gaseous Pt(OH)(hfac), name: (hexafluoroacetylacetonato)(hydroxo)platinum
functional: binary-encounter-Bethe (BEB) theory on G0W0 levels//ωB97X-D3(BJ)
remark: not checked against measurements
total electron-impact ionization cross section at 10 eV: 0.0909 Å²
total electron-impact ionization cross section at 12 eV: 0.870 Å²
total electron-impact ionization cross section at 15 eV: 2.57 Å²
total electron-impact ionization cross section at 20 eV: 6.58 Å²
total electron-impact ionization cross section at 30 eV: 14.3 Å²
total electron-impact ionization cross section at 50 eV: 22.4 Å²